DFT results

## 4H-SiC (space group P63mc), Hf on Si's site, 4H polytype, quasi-cubic (k) Si site, neutral, averaged over directions
r2SCAN + T-matrix and Boltzmann transport results
remark: this method missed its lab check; rough, as it's largely extrapolated to long waves
300 K lattice thermal conductivity at a defect density of 1E21 cm-3: 39.3 W m-1 K-1